Computed values

According to PET-OMAD-S (machine-learned potential), Ge3C in No. 115 has an incompressibility of 105 GPa.

According to MACE-MPA-0 (machine-learned potential), FeCrB8 in No. 10 has an incompressibility of 275 GPa.

According to MACE-MPA-0 (machine-learned potential), Cu5Tl3O4 in No. 5 has an incompressibility of 29 GPa.

According to r2SCAN+SOC, B1 AlN has an incompressibility of 279 GPa. Measurements on it find a bulk modulus of 221 GPa (rocksalt).

At the MACE-MPA-0+D3(BJ) (machine-learned potential) level, Sn2GeSiO8 in No. 82 shows an incompressibility of 210 GPa.

At the PBE level, rock-salt CdS shows an incompressibility of 73 GPa. In the lab, CdS (hexagonal, P63mc) shows a bulk modulus of 61.4 GPa (single crystal, 293 K, Reuss value from single-crystal elastic constants).

According to SevenNet-l3i5 (machine-learned potential), Mg7S3Se2Te2 in No. 44 has an incompressibility of 43 GPa.

According to PBE+D4, S in P3121 has an incompressibility of 20 GPa. In experiments on S (Fddd), the bulk modulus is 7.8 GPa (298 K).

At the PBEsol level, SnTiBa2O6 in No. 225 shows an incompressibility of 164 GPa.

According to PBE, BAlAsSb in No. 25 has an incompressibility of 75 GPa.

According to PET-MAD-S 1.6 (machine-learned potential), In3Te4 in No. 227 has an incompressibility of 40 GPa.

According to rVV10, GaInS2 in No. 186 has an incompressibility of 33 GPa.

According to PET-MAD-S 1.6 (machine-learned potential), Y3Ga2ScN6 in No. 8 has an incompressibility of 133 GPa.

According to MACE-MPA-0 (machine-learned potential), ZB GaAs has an incompressibility of 65 GPa. Measurements on GaAs (F-43m) find a bulk modulus of 75 GPa (cubic).

According to PET-OMat-S (machine-learned potential), Fe4YLu in No. 216 has an incompressibility of 69 GPa.

According to PET-MAD-S 1.6 (machine-learned potential), Al3P2As in No. 21 has an incompressibility of 75 GPa.

According to MACE-MPA-0 (machine-learned potential), TaCaB4C4 in No. 83 has an incompressibility of 206 GPa.

At the MACE-MPA-0+D3(BJ) (machine-learned potential) level, Al3Ga5Se8 in No. 156 shows an incompressibility of 37 GPa.

At the PBE level, cubic GaSb shows an incompressibility of 44 GPa. When it is measured, the bulk modulus is 56 GPa (zincblende).

According to PBEsol, GaCuS2 in No. 123 has an incompressibility of 108 GPa. Measurements on GaCuS2 (chalcopyrite, I-42d) find a bulk modulus of 94 GPa.

At the PBEsol level, fcc Au (remark: doubtful) shows an incompressibility of 178 GPa. Measurements on it find a bulk modulus of 165 GPa (typical value).

At the SevenNet-l3i5 (machine-learned potential) level, YGaIn2N4 in No. 82 shows an incompressibility of 137 GPa.

At the GFN1-xTB (tight binding) level, GeSi4C5 in No. 119 (on the lattice of PbSi4C5) shows an incompressibility of 147 GPa.

According to PBEsol, LaO in No. 225 has an incompressibility of 141 GPa.